DFT results

cubic Cs4SnS4 [P-43m, No. 215], Cl atom occupying a S lattice site (Cl_S), substituted fraction x = 1/16 by WC => cell spin magnetic moment 1 μ_B, highest spin moment of any atom 0.310 μ_B
cubic CoNi3Si8 [Pm-3m, No. 221], neutral Si-on-Ni antisite (Si_Ni), 24-atom supercell by PW91 => mean density of states in a window of roughly ±0.4 eV centred on EF 0.279 states/eV per atom
orthorhombic Sn4Si3GeO16 [Pmm2, No. 25] by DFT (LDA) => electron band mass 0.24 m_0
monoclinic B6N3AsP2 [Cm, No. 8] by rSCAN => mean density of states in a window of roughly ±0.4 eV centred on EF 0.028 states/eV per atom
monoclinic WMoO4 [Cm, No. 8], 2D form, 3 monolayers by PBE+D3(BJ) => CBM depth below vacuum 5.39 eV
rhombohedral La4Hf3TiO14 [R-3m, No. 166] by DFT-PBE => volume 14.1 Å^3/atom
α-Sc by DFT-PBEsol => mean density of states in a window of roughly ±0.2 eV centred on EF 1.936 states/eV per atom, mean Fermi velocity ⟨vF⟩ 2.369 10⁵ m/s
orthorhombic TiSi [Cmmm, No. 65], Mg atom occupying a Ti lattice site (Mg_Ti), substituted fraction x = 1/16 by DFT-PBEsol => mean density of states in a window of roughly ±0.4 eV centred on EF 0.602 states/eV per atom